Calculated properties

Task: estimate the PBE result for BaSbCl (space group No. 9) (+0.5% [010] uniaxial strain).
Answer: maximum distance from Ba to its first-shell neighbors 3.799 Å and average lateral strain -0.173 %